First-principles data

face-centered cubic Cu; PET-OMat-S (machine-learned potential); bulk modulus B 145 GPa; vs observed: bulk modulus 140 GPa (cold-drawn)
ordered Zn0.5Cd0.5Se0.75Te0.25 (P3m1, no. 156); SevenNet-0 (machine-learned potential); bulk modulus B 45 GPa